DFT results

Within DFT (PBEsol), Ti-doped monoclinic HfO2 (P21/c) with 9.38% of cation sites substituted (zero pressure, one Hf29Ti3O64 SQS) is found to have an average clamped static dielectric constant of 19.9, a minimum principal value of the static relative permittivity tensor at fixed strain of 15.8, an intermediate principal static dielectric constant at constant strain of 20.6 and a largest eigenvalue of the static dielectric tensor at fixed strain of 23.1.

tetragonal (P42/nmc) HfO2:Ca with Ca at a cation-site fraction of 9.38% and compensating V_O at an O-site fraction of 4.69% (zero pressure, one Hf29Ca3O61 SQS) was studied in DFT (r2SCAN) (remark: the same calculation in r2SCAN+rVV10 missed its lab check; the tetragonal cell is distorted, and is tetragonal only on average; the cell is held, and may deform if free; nearer to cubic than to tetragonal), where its average clamped static dielectric constant equals 24.2, its minimum principal value of the static relative permittivity tensor at fixed strain equals 20.7, its intermediate principal static dielectric constant at constant strain equals 24.7 and its largest eigenvalue of the static dielectric tensor at fixed strain equals 27.0.